Relaxed structures from a DFT study of Al on In's site in In2O3 (Ia-3)

They can include metastable forms, forms that only their symmetry keeps from distorting, and reference structures, such as a clean host or a free molecule. Many lattices were held, and may come from another functional. Learned potentials proposed many of the starting structures, and made any amorphous part.

A supercell with the defect (1 Al, 31 In and 48 O atoms, charge +1, net moment 1 μB), relaxed in r2SCAN:
80
Lattice="0 10.157 0 0 0 -10.157 -10.157 0 0" pbc="T T T"
In -2.538 2.232 -10.156
O -6.514 1.327 -9.178
O -3.643 3.751 -9.178
O -8.716 6.412 -9.194
O -1.441 8.824 -9.194
O -3.746 0.98 -8.801
O -0.976 1.43 -8.808
O -9.18 3.648 -8.808
O -6.41 4.099 -8.8
O -4.103 6.513 -8.824
O -6.054 8.723 -8.824
O -1.332 6.052 -8.736
O -8.824 9.184 -8.735
In -5.078 2.539 -7.961
In 0 7.618 -7.963
In -2.21 0.01 -7.624
In -7.947 5.068 -7.624
In -2.869 5.092 -7.61
In -7.287 10.143 -7.61
In 0 2.539 -7.256
In -5.078 7.617 -7.271
O -8.813 0.977 -6.49
O -1.343 4.102 -6.489
O -6.406 6.019 -6.498
O -3.75 9.216 -6.497
O -6.051 1.431 -6.406
O -4.104 3.647 -6.407
O -9.186 6.498 -6.427
O -0.971 8.737 -6.427
O -1.455 1.334 -6.018
O -8.701 3.744 -6.017
O -3.654 6.414 -6.034
O -6.502 8.821 -6.034
In -5.104 0.022 -5.052
In -5.052 5.056 -5.053
In -0.01 5.082 -5.084
In -7.622 7.269 -5.092
In -2.534 7.966 -5.093
In -10.147 10.153 -5.084
In -7.595 2.205 -5.047
In -2.562 2.873 -5.046
O -1.441 6.414 -4.103
O -8.716 8.821 -4.102
O -3.783 1.43 -4.004
O -6.374 3.649 -4.006
O -6.037 6.489 -3.752
O -4.119 8.745 -3.751
O -9.168 1.426 -3.732
O -0.988 3.652 -3.731
O -8.813 6.035 -3.661
O -1.344 9.201 -3.662
O -6.331 1.097 -3.53
O -3.826 3.982 -3.529
Al -5.079 2.54 -2.967
In 0 7.618 -2.882
In -2.899 0.013 -2.591
In -7.258 5.064 -2.591
In -7.938 0.023 -2.538
In -2.218 5.056 -2.537
In 0.001 2.539 -2.202
In -5.078 7.617 -2.212
O -1.434 0.994 -1.427
O -4.294 1.669 -1.434
O -5.862 3.41 -1.432
O -8.722 4.084 -1.426
O -3.729 6.083 -1.431
O -6.427 9.152 -1.431
O -0.964 6.495 -1.343
O -9.192 8.741 -1.343
O -8.777 1.334 -0.962
O -1.379 3.744 -0.962
O -6.495 6.338 -0.997
O -3.661 8.898 -0.996
In -5.114 0.015 -0.019
In -7.617 2.846 0.001
In -10.133 5.086 0.001
In -5.043 5.064 -0.019
In -2.535 7.294 -0.007
In -7.621 7.942 -0.007
In -0.023 10.15 0.001

A supercell with the defect (1 Al, 31 In and 48 O atoms, charge +1, net moment 1 μB), relaxed in HSE06:
80
Lattice="0 10.157 0 0 0 -10.157 -10.157 0 0" pbc="T T T"
In -2.538 2.241 -10.152
In -7.618 2.839 -10.153
In -10.128 5.087 -10.155
In -0.028 10.149 -10.155
O -6.521 1.322 -9.168
O -3.635 3.757 -9.168
O -8.711 6.41 -9.192
O -1.445 8.826 -9.192
O -3.75 0.988 -8.804
O -0.983 1.43 -8.807
O -9.173 3.649 -8.807
O -6.406 4.091 -8.804
O -4.094 6.516 -8.826
O -6.063 8.72 -8.826
O -1.327 6.059 -8.736
O -8.829 9.178 -8.735
In -5.078 2.539 -7.96
In 0 7.618 -7.962
In -2.213 0.011 -7.625
In -7.943 5.067 -7.625
In -2.863 5.093 -7.608
In -7.293 10.143 -7.609
In 0 2.539 -7.257
In -5.078 7.618 -7.276
O -8.817 0.982 -6.488
O -1.338 4.096 -6.488
O -6.405 6.025 -6.5
O -3.751 9.21 -6.499
O -6.057 1.431 -6.406
O -4.099 3.648 -6.406
O -9.18 6.497 -6.43
O -0.976 8.739 -6.429
O -1.459 1.334 -6.022
O -8.697 3.744 -6.022
O -3.654 6.413 -6.044
O -6.502 8.822 -6.044
In -5.104 0.021 -5.056
In -5.052 5.057 -5.057
In -0.009 5.082 -5.087
In -7.623 7.275 -5.099
In -2.533 7.961 -5.098
In -10.147 10.153 -5.087
In -7.595 2.206 -5.046
In -2.561 2.872 -5.046
O -1.441 6.412 -4.1
O -8.716 8.823 -4.099
O -3.781 1.424 -3.996
O -6.375 3.654 -3.997
O -6.044 6.493 -3.758
O -4.112 8.742 -3.757
O -9.169 1.425 -3.732
O -0.987 3.654 -3.732
O -8.819 6.046 -3.669
O -1.338 9.19 -3.669
O -6.339 1.088 -3.546
O -3.818 3.991 -3.546
Al -5.078 2.54 -2.978
In 0 7.617 -2.882
In -2.888 -0.001 -2.603
In -7.268 5.079 -2.603
In -7.942 0.021 -2.538
In -2.214 5.057 -2.538
In 0 2.539 -2.202
In -5.078 7.618 -2.214
O -1.453 1 -1.426
O -4.325 1.704 -1.407
O -5.832 3.375 -1.406
O -8.704 4.078 -1.426
O -3.727 6.087 -1.43
O -6.429 9.148 -1.43
O -0.967 6.494 -1.342
O -9.19 8.741 -1.341
O -8.788 1.333 -0.968
O -1.369 3.745 -0.968
O -6.488 6.329 -1.007
O -3.669 8.906 -1.006
In -5.121 0.014 -0.015
In -5.036 5.064 -0.015
In -2.535 7.295 -0.008
In -7.622 7.94 -0.008

A supercell with the defect (1 Al, 31 In and 48 O atoms, charge +1, net moment 1 μB), relaxed in PBEsol:
80
Lattice="0 10.157 0 0 0 -10.157 -10.157 0 0" pbc="T T T"
In -10.142 5.081 -10.15
In -0.015 10.155 -10.15
O -6.506 1.34 -9.188
O -3.651 3.739 -9.187
O -8.724 6.416 -9.181
O -1.435 8.819 -9.181
O -3.748 0.975 -8.789
O -0.987 1.43 -8.81
O -9.168 3.649 -8.807
O -6.411 4.103 -8.792
O -4.106 6.498 -8.818
O -6.052 8.739 -8.819
O -1.335 6.051 -8.729
O -8.823 9.185 -8.729
In -5.078 2.54 -7.965
In 0.001 7.617 -7.956
In -2.21 0.007 -7.624
In -7.946 5.072 -7.624
In -2.876 5.085 -7.614
In -7.28 10.149 -7.615
In 0 2.537 -7.265
In -5.08 7.617 -7.272
O -8.812 0.979 -6.482
O -1.342 4.097 -6.483
O -6.407 6.023 -6.489
O -3.748 9.208 -6.49
O -6.059 1.425 -6.413
O -4.096 3.655 -6.413
O -9.18 6.497 -6.416
O -0.976 8.739 -6.416
O -1.447 1.335 -6.023
O -8.708 3.74 -6.023
O -3.658 6.416 -6.026
O -6.5 8.82 -6.026
In -10.153 -0.001 -5.071
In -5.105 0.029 -5.052
In -5.051 5.05 -5.05
In -0.003 5.079 -5.074
In -7.614 7.263 -5.073
In -2.543 7.972 -5.074
In -7.594 2.205 -5.049
In -2.563 2.871 -5.05
O -1.43 6.419 -4.097
O -8.727 8.817 -4.095
O -3.799 1.445 -4.043
O -6.36 3.633 -4.04
O -9.167 1.428 -3.732
O -0.992 3.653 -3.732
O -6.033 6.475 -3.741
O -4.124 8.76 -3.741
O -8.799 6.026 -3.648
O -1.36 9.207 -3.65
O -6.338 1.101 -3.514
O -3.822 3.976 -3.513
Al -5.077 2.538 -2.899
In 0 7.618 -2.87
In -2.926 0.043 -2.561
In -7.232 5.037 -2.56
In -7.948 0.022 -2.529
In -2.21 5.055 -2.53
In -0.001 2.539 -2.192
In -5.078 7.617 -2.203
O -4.218 1.548 -1.468
O -5.94 3.532 -1.469
O -1.387 0.98 -1.425
O -8.77 4.097 -1.422
O -3.729 6.073 -1.432
O -6.427 9.161 -1.433
O -0.97 6.493 -1.336
O -9.187 8.742 -1.335
O -8.762 1.341 -0.961
O -1.396 3.738 -0.961
O -6.493 6.378 -0.984
O -3.662 8.858 -0.983
In -5.105 0.027 -0.039
In -2.561 2.207 -0.028
In -7.597 2.87 -0.029
In -5.052 5.053 -0.038
In -2.54 7.287 0.001
In -7.617 7.948 0.001

A supercell with the defect (1 Al, 31 In and 48 O atoms, charge +1, net moment 1 μB), relaxed in RPBE:
80
Lattice="0 10.157 0 0 0 -10.157 -10.157 0 0" pbc="T T T"
In -10.139 5.083 -10.151
In -0.017 10.153 -10.151
O -6.517 1.333 -9.191
O -3.639 3.746 -9.19
O -8.71 6.41 -9.185
O -1.447 8.826 -9.185
O -3.754 0.971 -8.783
O -0.983 1.442 -8.816
O -9.172 3.638 -8.813
O -6.404 4.106 -8.786
O -4.111 6.509 -8.826
O -6.046 8.726 -8.827
O -1.328 6.047 -8.721
O -8.829 9.188 -8.721
In -5.078 2.54 -7.965
In 0 7.617 -7.96
In -2.211 0.009 -7.623
In -7.944 5.07 -7.623
In -2.875 5.087 -7.614
In -7.28 10.148 -7.615
In 0 2.538 -7.262
In -5.08 7.617 -7.271
O -8.817 0.976 -6.495
O -1.337 4.1 -6.495
O -6.398 6.015 -6.499
O -3.757 9.216 -6.5
O -6.056 1.436 -6.407
O -4.1 3.643 -6.406
O -9.185 6.508 -6.413
O -0.971 8.728 -6.413
O -1.46 1.327 -6.017
O -8.694 3.749 -6.017
O -3.644 6.41 -6.023
O -6.513 8.826 -6.024
In -0.005 5.08 -5.076
In -7.615 7.261 -5.077
In -2.542 7.974 -5.077
In -10.151 10.155 -5.075
In -5.111 0.028 -5.047
In -7.593 2.205 -5.047
In -2.563 2.871 -5.047
In -5.045 5.05 -5.046
O -1.444 6.413 -4.101
O -8.713 8.823 -4.099
O -3.792 1.44 -4.037
O -6.367 3.638 -4.035
O -9.173 1.438 -3.739
O -0.985 3.642 -3.738
O -6.03 6.488 -3.749
O -4.127 8.747 -3.749
O -8.807 6.023 -3.64
O -1.352 9.211 -3.641
O -6.328 1.104 -3.497
O -3.831 3.973 -3.496
Al -5.078 2.539 -2.909
In 0.001 7.618 -2.873
In -2.922 0.041 -2.569
In -7.235 5.039 -2.568
In -7.946 0.024 -2.533
In -2.212 5.054 -2.533
In -0.001 2.539 -2.193
In -5.078 7.617 -2.204
O -4.23 1.577 -1.463
O -5.927 3.502 -1.463
O -1.388 0.978 -1.436
O -8.769 4.1 -1.434
O -3.734 6.073 -1.444
O -6.422 9.162 -1.445
O -0.966 6.503 -1.332
O -9.191 8.732 -1.331
O -8.754 1.334 -0.958
O -1.403 3.744 -0.957
O -6.506 6.364 -0.983
O -3.649 8.872 -0.983
In -5.107 0.025 -0.04
In -2.557 2.209 -0.025
In -7.599 2.868 -0.027
In -5.049 5.054 -0.039
In -2.54 7.288 -0.002
In -7.617 7.947 -0.002
